DFT (r2SCAN) predicts that the (100) surface plane of cubic Lu5Se6S2 [P4332] has a surface energy of 0.4 J/m².

DFT (PBEsol) gives monoclinic Sr2Cu(AsO4)2 [C2/m] a density of 4.33 g/cm³ and an energy above competing phases of 33 meV/atom.

hybrid DFT (HSE06) predicts that tetragonal Li2Mg3F8 [P43212] has a calculated least direct gap of 8.86 eV.

DFT (LDA) predicts that the (10-1) surface plane of monoclinic Au5Zn [C2/m] has a surface energy of 1.2 J/m².

DFT (r2SCAN) predicts that orthorhombic Sr9Mg4Sb9 [Pbam] has a mean energy of a set of vacancies of 1.49 eV.

a search for surface states (r2SCAN) gives rock-salt strontia [Fm-3m] a calculated reach of empty surface states into the gap of 0.61 eV, a calculated reach of filled surface states into the gap of 0.19 eV and a calculated part of the gap that surface states fill of 0.80 eV.

DFT (r2SCAN) gives the (110) surface plane of cubic ScRu2Al [Fm-3m] a work function of 4.4 eV.

r2SCAN+D4 gives La5Ge2As2 [P-3m1] (remark: the magnetic order is undecided) a largest atomic moment of 0.06 μB, a magnetisation of 0.03 T and a size of the spin polarisation at Fermi level of 62 %.